Calculated properties

| Crystal | Space group | System | experimental value | Method | Remark | Zone-center LO phonon frequency [cm-1] |
|---|---|---|---|---|---|---|
| NiWO4 | P2/c | - | - | r²SCAN | the highest of several in any direction; with HSE06's ε∞ | 897 |
| rhombohedral Bi₂Te₃ | R-3m, rhombohedral | - | - | B3LYP | it relaxed far from the starting structure; the highest of several in any direction | 139 |
| brucite Mg(OH)₂ | - | - | - | r2SCAN+D3 | the highest of several in any direction | 3860 |
| cubic CoO | Fm-3m, cubic | - | zone-centre LO phonon 520 cm⁻¹ (rock-salt, neutron scattering) | rVV10 | the mean of the levels into which its lower symmetry splits it; the same as its TO mode, since it is a metal in this method | 344 |
| rock-salt EuTe | Fm-3m | - | EuTe (phase not stated): zone-centre LO phonon 145 cm⁻¹ (1.8 K, resonant Raman scattering) | rev-vdW-DF2 | the same as its TO mode, since it is a metal in this method | 119 |
| perovskite KCoF₃ | - | - | - | r2SCAN+D4 | the highest of several; with PBEsol+U's ε∞ | 523 |
| 2H-SnS₂ | P-3m1, trigonal | - | - | B3LYP | it relaxed far from the starting structure; the highest of several in any direction | 345 |
| monoclinic K₃YF₆ | - | - | - | B3LYP | the highest of several in any direction | 459 |
| cubic perovskite KTaO₃ | - | - | - | r2SCAN+D4 | the highest of several | 803 |
| normal spinel MgAl₂O₄ | - | - | - | r2SCAN+D3 | the highest of several | 863 |
| wurtzite CdSe | P6₃mc, hexagonal | - | zone-centre LO phonon 218 cm⁻¹ (hexagonal, infrared lattice spectra) | BLYP | the highest of several in any direction | 178 |
| anosovite-type Ta₃N₅ | - | - | - | revPBE+D3 | the highest of several in any direction | 947 |
| rocksalt NbC | - | - | - | vdW-DF2 | the same as its TO mode, since it is a metal in this method | 458 |
| palmierite-type Ba₃V₂O₈ | - | - | - | HSE | the highest of several in any direction | 961 |
| T′-Nd₂CuO₄ | - | - | - | HSE | the highest of several in any direction | 614 |
| CoTiO₃ | R-3, rhombohedral | - | - | RPBE | the highest of several in any direction | 663 |
| MnWO4 | P2/c | - | - | RPBE | the highest of several in any direction | 806 |
| monazite-type LaVO₄ | - | - | - | r²SCAN | the highest of several in any direction | 943 |
| Na2Ti3O7 | P21/m | - | - | revPBE | the highest of several in any direction | 895 |
| spinel ZnMn₂O₄ | - | - | - | HSEsol | the highest of several in any direction | 755 |
| zero-dimensional perovskite Cs4PbBr6 | R-3c | - | - | r2SCAN+D4 | the highest of several in any direction | 128 |
| cubic Cs₂AgBiBr₆ | - | - | - | r2SCANh | the highest of several | 176 |
| rutile SnO2 | P42/mnm | - | - | r2SCAN0 | the highest of several in any direction | 785 |
| 1T-ZrS₂ | - | - | - | BLYP | it relaxed far from the starting structure; the highest of several in any direction | 318 |
| ilmenite NiTiO₃ | R-3, rhombohedral | - | - | revPBE | the highest of several in any direction | 679 |
| xenotime ErPO₄ | - | - | - | r2SCAN+D3 | the highest of several in any direction | 1198 |
| K₃GdF₆ | P2₁/c, monoclinic | - | - | revPBE+D3 | the highest of several in any direction | 415 |
| tetragonal ZnF₂ | - | - | - | GGA-PBEsol | the highest of several in any direction | 489 |
| Co₃O₄ | Fd-3m, cubic | - | - | HSE06+D3 | D3 may have made this false; the highest of several | 760 |
| zircon-type ScPO₄ | - | - | - | r2SCAN+rVV10 | the highest of several in any direction | 1208 |
| layered LiCoO₂ | - | - | - | r2SCAN+rVV10 | the highest of several in any direction | 693 |
| rocksalt TmTe | Fm-3m, cubic | 4f electrons treated as valence | zone-centre LO phonon 146 cm⁻¹ (IR reflectivity) | r2SCAN+rVV10 | the same as its TO mode, since it is a metal in this method | 134 |